DFT results

We ran HSE06 on a native Hf interstitial in monoclinic HfO$_2$ (net spin 0 μB at charge 0 and 1 μB at charge -1) (remark: such energies were too low in their lab check) and found that its E$_{opt}$ (vertical), electron photoionization to the conduction band from charge -1 is 1.20 eV. We ran HSE06 on a substitutional Si impurity at the Zr site in m-ZrO$_2$ (net spin 1 μB at charge -1 and 0 μB at charge -2) (remark: such energies were too low in their lab check) and found that its E$_{opt}$ (vertical), electron photoionization to the conduction band from charge -2 is 1.62 eV.